1. HgZn<sub>3</sub>Te<sub>4</sub>(110) slab [Pmn2<sub>1</sub>], HgTe-terminated, with ZnTe beneath: r2SCAN+rVV10 vertical relaxation of surface tellurium (negative towards the centre of the slab) 0.11 Å, vertical relaxation of surface mercury (negative towards the centre of the slab) -0.61 Å
2. Ca<sub>4</sub>MgSe<sub>5</sub>(10-14) slab [R-3m], terminated by Se (out of CaSe), with Ca (out of CaSe), Se (out of CaSe), Ca (out of CaSe) and MgSe beneath: r2SCAN+rVV10 surface energy σ 0.81 J m-2
3. baddeleyite-type HfO<sub>2</sub>, Nb<sub>Hf</sub>–F<sub>O</sub> pair: DFT-HSE06 (remark: some electrons of F_O–Nb_Hf(-3) may be the host's own) binding energy E<sub>b</sub> for (F<sub>O</sub>–Nb<sub>Hf</sub>)′′′ from F<sub>O</sub>′ + Nb<sub>Hf</sub>′ + e⁻ (> 0 is attractive) 0.58 eV
4. Fe<sub>2</sub>Al<sub>3</sub>(101) slab [I4/mmm], Fe-terminated, with Fe beneath and, on the other side, Al-terminated, with Al and Al beneath: DFT-r2SCAN mean E<sub>surf</sub> 2.11 J m-2, mean tensile surface stress averaged over in-plane directions 1.1 N/m
5. bixbyite Sc<sub>2</sub>O<sub>3</sub>, interstitial C diffusion, q=-2: DFT-r2SCAN (remark: this method missed its lab check) 3D migration barrier 1.96 eV
6. orthorhombic Si<sub>2</sub>N<sub>2</sub>O, interstitial Ar diffusion, q=0: RPA+ on r2SCAN's orbitals (remark: this method missed its lab check) migration energy barrier in the [0 0 1] direction 0.80 eV
7. BeZnGe<sub>2</sub>As<sub>4</sub> [I-4], V<sub>Ge</sub>, site 2b at 0 0 0.5, in the growth that favours it most: r2SCAN with HSE06 band edges (remark: further charges may be stable) defect formation energy at the valence band maximum (q = +2) 2.21 eV, defect formation energy at the valence band maximum (q = +1) 1.88 eV, defect formation energy at the valence band maximum (q = 0) 1.72 eV, defect formation energy at the valence band maximum (q = -2) 4.29 eV, defect formation energy at the valence band maximum (q = -3) 5.13 eV, defect formation energy at the valence band maximum (q = -4) 6.52 eV
8. wurtzite ZnS [P6<sub>3</sub>mc], Cu<sub>Zn</sub>, in the growth that favours it most: r2SCAN with HSE06 band edges (remark: further charges may be stable) defect formation energy at the valence band maximum (q = 0) 0.26 eV, defect formation energy at the valence band maximum (q = -1) 1.76 eV
9. tetragonal rutile SnO<sub>2</sub>, Co<sub>Sn</sub>, in the growth that favours it most: r2SCAN with HSE06 band edges (remark: further charges may be stable) E<sub>form</sub> (E<sub>F</sub> at midgap) 1.84 eV
10. NASICON-type AgTi<sub>2</sub>(PO<sub>4</sub>)<sub>3</sub>(11-20) slab, terminated by 4 O, with P and 2 P beneath, from the bulk band edges: DFT-HSE06 ionization potential 10.02 eV
11. Nb<sub>3</sub>GaC [Cmcm], dilute Sr impurity: DFT-r2SCAN (remark: it replaces Nb) solution energy referenced to the solute chemical potential at saturation 3.98 eV, volume change ΔV 13.1 Å³ per solute atom
12. lacunar spinel GeV<sub>4</sub>S<sub>8</sub>(100) slab, terminated by 2 S, with 2 S and 2 V beneath, from the bulk band edges: DFT-r2SCAN ionization potential 5.29 eV
13. Ti3Ni4Sb4 [I-42m], (001) surface, ending in TiSb2 over 2 Ni: DFT-r2SCAN electron work function 4.46 eV
14. ScRhSi<sub>2</sub>(001) slab [Pnma], Sc-terminated, with Si beneath: DFT-r2SCAN electron work function 3.49 eV
15. Ca<sub>4</sub>RuO<sub>6</sub>(10-11) slab [R-3c], Ca-terminated, with O beneath, from the bulk band edges: DFT-HSE06 ionization potential 3.95 eV
16. In0.1Sc0.9TaO4 [P2/c], random alloy: DFT-r2SCAN ΔH<sub>mix</sub> 1.0 meV atom⁻¹, regular solution parameter Ω 0.068 eV per shared site, ρ 7.03 g/cm³, relative excess volume V^E/V<sub>Vegard</sub> 0.0 %
17. RbNaZn<sub>2</sub>P<sub>2</sub> [P-3m1], Na<sub>Rb</sub>, in the growth that favours it most: r2SCAN with HSE06 band edges defect formation energy at the valence band maximum (q = 0) 0.27 eV
18. Ag<sub>2</sub>CdZn<sub>3</sub>Ga<sub>2</sub>S<sub>8</sub> [P1], V<sub>Ga</sub>, site 1a at 0.49 0.34 1.0: DFT-HSE06 triple donor level (+3/+2) above E<sub>v</sub> 0.06 eV, triple donor level (+3/+2) below E<sub>c</sub> 2.60 eV, double donor level (+2/+1) above E<sub>v</sub> 0.27 eV, double donor level (+2/+1) below E<sub>c</sub> 2.39 eV, transition level (+1/-1) above E<sub>v</sub> 1.07 eV, transition level (+1/-1) below E<sub>c</sub> 1.60 eV
19. BaIn<sub>2</sub>(110) slab [Imma], In-terminated, with Ba beneath: DFT-r2SCAN surface energy σ 0.79 J m-2
20. cubic La<sub>2</sub>O<sub>3</sub>, S<sub>O</sub>, in the growth that favours it most: r2SCAN with HSE06 band edges (remark: further charges may be stable) E<sub>form</sub> (E<sub>F</sub> at midgap) 1.90 eV
21. Co0.733Ir0.267Al [Pm-3m], random alloy: DFT-r2SCAN average magnitude of the local Co spin moment (atomic spheres) 0.68 Bohr magnetons, average magnitude of the local Ir spin moment (atomic spheres) 0.06 Bohr magnetons
22. RbInGe<sub>2</sub>Br<sub>8</sub> [P-1]: r2SCAN+rVV10 theoretical monolayer band gap 2.87 eV, theoretical monolayer direct band gap 2.94 eV
23. YAu3Si2 [C2/m], (100) surface, ending in Au over Si and, on the other side, ending in Au over Y: DFT-r2SCAN mean E<sub>surf</sub> 1.06 J m-2, mean tensile surface stress averaged over in-plane directions 1.6 N/m
24. Zn<sub>2</sub>SnSiP<sub>4</sub> [I-4], Sn<sub>Zn</sub>, site 2a at 0 0 0: r2SCAN with HSE06 band edges double donor level (+2/+1) above E<sub>v</sub> 1.45 eV, double donor level (+2/+1) below E<sub>c</sub> 0.50 eV, donor level (+1/0) above E<sub>v</sub> 1.59 eV, donor level (+1/0) below E<sub>c</sub> 0.35 eV